Calculated properties

Compound; Symmetry; System; Method; Remark; Result
Ga₃AlSb₄; P4̄3m, no. 215; -; r2SCAN; -; "temperature coefficient of the band gap at room temperature -0.31 meV/K; zero-point motion correction to the bandgap -37 meV; ΔE_g at room temperature relative to the static-lattice gap -106 meV; thermal shift of the energy gap on going from 0 to 300 K -69 meV; mean optical dielectric constant 13.60"
Ba₂SrCa₃Te₆; C2/m, no. 12; n-type carriers; r2SCAN with spin–orbit coupling; -; "Seebeck coefficient at room temperature and a carrier concentration of 1e+18 cm⁻³ -486 μV K⁻¹; Seebeck coefficient at room temperature and a carrier concentration of 1e+19 cm⁻³ -291 μV K⁻¹; Seebeck coefficient at room temperature and a carrier concentration of 1e+20 cm⁻³ -120 μV K⁻¹; Seebeck coefficient at room temperature and a carrier concentration of 1e+21 cm⁻³ -26 μV K⁻¹"
Na₃Sc(BO₃)₂; P2₁/c, no. 14; -; r2SCAN; -; "Na-projected mean phonon frequency 179 cm⁻¹; Sc-projected mean phonon frequency 297 cm⁻¹; B-projected mean phonon frequency 901 cm⁻¹; O-projected mean phonon frequency 461 cm⁻¹"
Ag₂HgSnTe₂Se₂; C2, no. 5; -; r2SCAN with spin–orbit coupling; The undoped crystal's own electrons and holes change the coefficient by 10 μV/K or more up to 10¹⁹ per cm³ at 300 K, up to 10¹⁹ at 600 K and up to 10²⁰ at 900 K, and the second set's often at heavier doping and lower temperature too. Those values, of which some even have their sign reversed, hang on the gap, and on giving electrons and holes the same relaxation time. r2SCAN usually makes a gap too narrow. HSE06 gives these bands a gap of 0.32 eV; "undoped σ/τ along the least conducting axis at room temperature 0.20 ×10¹⁸ per Ω m s; undoped σ/τ along the least conducting axis at 600 K 0.98 ×10¹⁸ per Ω m s; undoped σ/τ along the least conducting axis at 900 K 2.5 ×10¹⁸ per Ω m s"
YWN₃; Cmcm, no. 63; -; HSE06; -; "electronic dielectric constant 6.91; refraction index 2.63; birefringence magnitude 0.329; R (below E_g) 0.201; electronic contribution to the polarizability 10.8 Å³ per formula unit"
Ba₂AgTaO₆; Fm3̄m, no. 225; 600 K; r2SCAN; -; "cubic anharmonic force as a percentage of the harmonic force at classical thermal displacements 27; percent 4-phonon contribution to τ⁻¹ of heat-carrying phonons 23; Wigner coherence term as a percentage of total κ_L 19"
Cu2SnS3; Cmc21; -; r2SCAN; -; "u_rms(Cu) along a at 298 K 0.128 angstrom; rms vibrational amplitude of Cu in the b direction at 298 K 0.127 angstrom; rms displacement of Cu along c at 298 K 0.123 angstrom; u_rms(Sn) along a at 298 K 0.097 angstrom; rms vibrational amplitude of Sn in the b direction at 298 K 0.098 angstrom; rms displacement of Sn along c at 298 K 0.095 angstrom"
Y6Ge3S14; P3; electrons; HSE06 with spin–orbit coupling; -; "Seebeck coefficient at 900 K and a carrier concentration of 1e+18 cm⁻³ -706 μV K⁻¹; Seebeck coefficient at 900 K and a carrier concentration of 1e+19 cm⁻³ -508 μV K⁻¹; Seebeck coefficient at 900 K and a carrier concentration of 1e+20 cm⁻³ -311 μV K⁻¹; Seebeck coefficient at 900 K and a carrier concentration of 1e+21 cm⁻³ -124 μV K⁻¹"
monoclinic GaTe; -; -; HSE06 with spin–orbit coupling; -; Seebeck coefficient S of the undoped material at 900 K -240 μV K⁻¹
Li₄UO₅; I4/m, no. 87; -; r2SCAN; -; "Li root mean square displacement (1D RMSD) at 0 K 0.091 angstrom; U root mean square displacement (1D RMSD) at 0 K 0.026 angstrom; O root mean square displacement (1D RMSD) at 0 K 0.061 angstrom"
CdAl₄As₄Se; R3m, no. 160; -; r2SCAN; -; "first-neighbor distance r(Al–Se) 2.40 angstrom; first-neighbor distance r(Al–As) 2.46 angstrom; first-neighbor distance r(Cd–As) 2.58 angstrom"
BaZr(AsO₄)₂; C2/m, no. 12; n-type carriers; r2SCAN with spin–orbit coupling; -; "highest power factor normalised by the relaxation time at room temperature 7.5 ×10¹⁰ W/(m K² s); highest power factor normalised by the relaxation time at 600 K 14 ×10¹⁰ W/(m K² s); highest power factor normalised by the relaxation time at 900 K 20 ×10¹⁰ W/(m K² s)"